formula	space group	system	theory	remark	result	lab value
InSe	-	2D slab, biaxial strain ε∥ = +1%	PBE0@PBE	-	calculated smallest valence-to-conduction band gap at the same k-point 2.577 eV	-
Al2InGaO6	P-3m1	+0.75% uniaxial strain along [0001]	DFT (LDA)	-	unit cell dimension a 3.133 Å; cell parameter along the c axis 11.82 Å; density 5.529 g/cm³; average distance from each atom to its closest neighbor 1.904 Å; minimum distance from Ga to its nearest neighbors 2.047 Å; longest center-to-vertex distance in the Ga coordination polyhedron 2.047 Å	-
1T-NbTe2	P-3m1	-	optB88-vdW	-	formation energy from the elements -0.39 eV atom⁻¹	-
TiO2	P42/nmc	P = 8 GPa	GFN1-xTB (tight binding)	doubtful: it relaxed to a cell whose proportions differ from the given one's by over 8%	electron band mass 2.74 m0	TiO2 (anatase, I41/amd) at ambient pressure: electron mass 1 m_e (approximate)
ScAlO3	R32	-	rigid-ion Morse (force field)	-	lowest Γ-point phonon frequency excluding acoustic modes (imaginary reported as negative) 212.1 cm⁻¹	-
KLaSn2Te6	P4/mmm	-	PET-OMAD-S (machine-learned potential)	-	formation energy from the elements -0.49 eV atom⁻¹	-
Ga2O3	R-3	-	MS2	doubtful: it includes the strain energy of another functional's geometry	formation energy from the elements -1.82 eV atom⁻¹	Ga2O3 (C2/m): formation enthalpy -1080 kJ/mol, or -2.24 eV/atom (298 K)
ScBiSb2Te6	-	2D slab, biaxial strain ε∥ = +1.5%	DFT-PBEsol	-	average distance from each atom to its closest neighbor 2.949 Å; thickness between the outermost atoms 7.189 Å; minimum distance from Bi to its nearest neighbors 2.970 Å; longest center-to-vertex distance in the Bi coordination polyhedron 3.300 Å	-